First-principles data

## a free-standing (110) film of 8 cation layers cut from polar orthorhombic (Pca21) ZrO2, polar axis c, with 4 H2O taken up on each face per 37 Å² cell
r²SCAN+rVV10 results
remark: not checked against measurements
mean bond length of O bound to 3 cations (at the surface): 2.10 Å
mean Bader charge of O bound to 3 cations (at the surface): -1.31 e
mean bond length of OH bound to 1 cation (at the surface): 2.12 Å
mean Bader charge of OH bound to 1 cation (at the surface): -0.69 e
mean bond length of OH bound to 2 cations (at the surface): 2.20 Å
mean Bader charge of OH bound to 2 cations (at the surface): -0.71 e